Calculated properties

According to r²SCAN, Y2RhCu (space group Fm-3m) has a small-sphere absorption in water over the 400–700 nm range of 25 μm²/μm³ and a small-sphere absorption in water over the 700–1350 nm range of 8.3 μm²/μm³.
According to r²SCAN, ScFe6Sn6 (space group No. 191) has a density of states at the Fermi level of 0.45 per eV per atom.
At the HSE level, LiBS3 (space group No. 62) shows a computed smallest direct band-gap energy E_g,dir of 2.49 eV and a computed E_g^SOC of 2.35 eV.
According to r²SCAN+U, CaMgNiF6 (space group No. 163) has a first-order pressure coefficient of the electronic gap of 9.4 meV/GPa, a computed volume deformation potential of the band gap a_V of -0.78 eV, a computed volume deformation potential of the minimum direct band gap of -0.78 eV, a d ln M/d ln V of -0.01 and a bulk modulus of 82.9 GPa.